Simulation summary

MACE-MPA-0 (machine-learned potential) run on Cd1 Mg2 O4 Zn1 (No. 156) finished: formation energy = -2.04 eV/atom
DFT-PBEsol run on Ba1 Ca3 Co2 N2 Na2 (No. 69) finished: formation energy = -0.23 eV/atom